Calculated properties

crystal; case; functional; remark; zero-point vibrational energy correction for the pre-reactive complex with respect to the separated molecule and glass [eV]; zero-point energy (ZPE) contribution to the transition state energy, referenced to the isolated molecule and the empty glass [eV]; zero-point contribution to the reaction energy (referenced to the isolated molecule and the empty glass, by-product in the gas phase) [eV]
hydrogenated amorphous silicon carbonitride (SiCN:H) with 39% H (modelled as Si36N22C28H54); reaction Si-CH3 + NH3 → Si-NH2 + CH4 of one molecule with one Si-CH3 bond, at one 1.85 Å bond picked for a low product, with the attacked Si bonded to 2 N and 2 C, and the leaving C to 3 H and 1 Si at angles of 108°, 110° and 114° to the bond; r2SCAN+rVV10; the glass is a bond-switching model; 0.08; -0.01; -0.03